First-principles data

FePd3Cu [Cmcm] by MACE-MPA-0 (machine-learned potential) → volume per atom 14.2 Å^3/atom
triclinic S2SbTl, phosphorus dopant on a sulfur site (P_{S}) (site 4 of 4), 1 in 16 by N12 → theoretical max. energy gap near E_F 0.722 eV, theoretical energy gap between occupied and unoccupied states 0.000 eV; vs measured: undoped S2SbTl (P-1): band gap 1.42 eV (thermal gap, conductivity vs temperature)
layered perovskite Sr2RuO4 [I4/mmm], Sc substituting for Ru, 1 in 5 by PBEsol → electronic DOS in a window of about ±0.4 eV centered on the Fermi energy 0.416 states/eV per atom
BiKSr [P63/mmc] by PBEsol → ΔE_f -0.72 eV per atom
At [Cmce], freestanding sheet, 3 layers by HSE06+D3 → E_vac − E_CBM 4.68 eV
Ge2MgSc2 [P4/mbm], neutral germanium vacancy (V_{Ge}), 30-atom cell by PBEsol → electronic DOS in a window of about ±0.4 eV centered on the Fermi energy 0.440 states/eV per atom
AgAt [F-43m] by PET-MAD-S 1.6 (machine-learned potential) → volume per atom 38.1 Å^3/atom
ordered Zr0.375Ti0.625N [F222], carbon dopant on a nitrogen site (C_{N}) (site 2 of 5), 1 in 16 by r2SCAN → a 6.223 angstrom, unit-cell parameter b 6.225 angstrom, unit-cell parameter c 17.54 angstrom, average distance from the dopant site to its 6 nearest neighbors 2.157 angstrom, per-atom volume change ΔV/V_0 0.448 %